Calculated properties

Within DFT (r2SCAN), monoclinic WNbCe2N6 in P21/c, monoclinic is found to have a Ce 5d contribution to N(EF) in states per eV per Ce atom of 0.049, a Ce 4f contribution to N(EF) in states per eV per Ce atom of 1.44, a Nb 4d contribution to N(EF) in states per eV per Nb atom of 0.41, a W 5d contribution to N(EF) in states per eV per W atom of 0.50 and a N 2p contribution to N(EF) in states per eV per N atom of 0.058. Within DFT (r2SCAN), orthorhombic ZnCu2La2 in Cmmm, orthorhombic is found to have a La 5d contribution to N(EF) in states per eV per La atom of 1.20, a La 4f contribution to N(EF) in states per eV per La atom of 0.14, a Cu 3d contribution to N(EF) in states per eV per Cu atom of 0.074 and a Zn 3d contribution to N(EF) in states per eV per Zn atom of 0.017. Within r²SCAN+U, tetragonal TiZrAm2O6 in I4/m, tetragonal is found to have an Am 6d contribution to N(EF) in states per eV per Am atom of 0.005, an Am 5f contribution to N(EF) in states per eV per Am atom of 0.36, a Zr 4d contribution to N(EF) in states per eV per Zr atom of 0.008, a Ti 3d contribution to N(EF) in states per eV per Ti atom of 0.022 and an O 2p contribution to N(EF) in states per eV per O atom of 0.008. tetragonal Zn3Pd2Hf in P4mm, tetragonal was studied in DFT (r2SCAN), where its Hf 5d contribution to N(EF) in states per eV per Hf atom equals 1.11, its Pd 4d contribution to N(EF) in states per eV per Pd atom equals 0.20 and its Zn 3d contribution to N(EF) in states per eV per Zn atom equals 0.010. Within DFT (r2SCAN), orthorhombic AgNi2Mg6 in Immm, orthorhombic is found to have a Ni 3d contribution to N(EF) in states per eV per Ni atom of 0.52 and an Ag 4d contribution to N(EF) in states per eV per Ag atom of 0.028. Within DFT (r2SCAN), orthorhombic AgCu5Pt4 in Pmmm, orthorhombic is found to have a Pt 5d contribution to N(EF) in states per eV per Pt atom of 0.64, a Cu 3d contribution to N(EF) in states per eV per Cu atom of 0.27 and an Ag 4d contribution to N(EF) in states per eV per Ag atom of 0.044. tetragonal Pd6CrSb in P4/mmm, tetragonal was studied in DFT (r2SCAN), where its Cr 3d contribution to N(EF) in states per eV per Cr atom equals 1.44, its Pd 4d contribution to N(EF) in states per eV per Pd atom equals 0.51, its Sb 5s contribution to N(EF) in states per eV per Sb atom equals 0.061 and its Sb 5p contribution to N(EF) in states per eV per Sb atom equals 0.37. orthorhombic Al5ZnNi6 in Cmmm, orthorhombic was studied in DFT (r2SCAN), where its Ni 3d contribution to N(EF) in states per eV per Ni atom equals 0.51, its Zn 3d contribution to N(EF) in states per eV per Zn atom equals 0.012 and its Al 3p contribution to N(EF) in states per eV per Al atom equals 0.27.